DFT results

* Ga2AlFe9 [P-3m1]: LDA (remark: doubtful: it includes the strain energy of another functional's geometry) mixing energy relative to Fe3Ga and Fe3Al in the Pm-3m structure 1.074 meV per atom